monoclinic Ca2 Co1 Mg1 Rh1 (#15) by PBEsol -> E_f -0.09 eV/atom
tetragonal Hf4 Mo1 Pd1 (#123) by r²SCAN -> E_f -0.21 eV/atom
monoclinic Bi1 Sb2 Sc6 Se3 (#12) by r²SCAN -> E_f -1.42 eV/atom
monoclinic La1 Sc1 Se3 (#11) by rev-vdW-DF2 (remark: doubtful: it includes the strain energy of another functional's geometry) -> E_f -1.84 eV/atom
ZnSc2Se4 (Fd-3m) by rev-vdW-DF2 -> E_f -1.46 eV/atom
CuGa3Ge (P3121) by HSE06 (remark: doubtful: it includes the strain energy of another functional's geometry) -> E_f 0.04 eV/atom
trigonal Cl6 Ir1 Mg1 Rb1 (#149) by HSE06 -> E_f -1.47 eV/atom
La2NiRuO6 (P21/c) by r2SCAN+rVV10 (remark: doubtful: it includes the strain energy of another functional's geometry) -> E_f -2.57 eV/atom
tetragonal Nb1 Ta2 W5 (#139) by HSE06 (remark: doubtful: it includes the strain energy of another functional's geometry) -> E_f -0.09 eV/atom
monoclinic K1 Rb3 Sn2 Zn2 (#6) by PET-OMat-S (machine-learned potential) -> E_f -0.17 eV/atom
monoclinic Ba1 Cr1 O4 Sr1 (#11) by PBEsol -> E_f -2.53 eV/atom
Y2RhAl8 (P4/mmm) by HSE06 -> E_f -0.65 eV/atom
trigonal Au2 Ni1 Sb6 (#162) by vdW-DF2 (remark: doubtful: it includes the strain energy of another functional's geometry) -> E_f 0.14 eV/atom
BaSr3S2H4 (Cm) by r2SCAN-L -> E_f -1.31 eV/atom
MgSc2N (P63/mmc) by PET-OMat-S (machine-learned potential) -> E_f -0.99 eV/atom
orthorhombic Au2 Ga1 Sn2 (#36) by r2SCAN+rVV10 -> E_f -0.10 eV/atom